DFT results

crystal; space group; case; theory; remark; donor ionisation energy (EC − ED) [eV]
Ga4SbAs3; P-43m; aluminum at an interstitial site (Al_{i}); a hydrogen-like model (on r²SCAN+rVV10's band mass); a hydrogen-like estimate; 0.01